r2SCAN+rVV10 gives the reaction O-SnCl3* + H2O → O-SnCl2(OH)* + HCl (co-reactant's ligand exchange; following O-H* + SnCl4 → O-SnCl3* + HCl; the grafted Sn is bonded to one O and one OH of the surface) on bixbyite In2O3(111) ALD starting surface with 3.4 bridging hydroxyls (OH) per nm² (1.78 nm² slab cell) a product-state bond length of the newly formed Sn–O bond of 1.99 Å.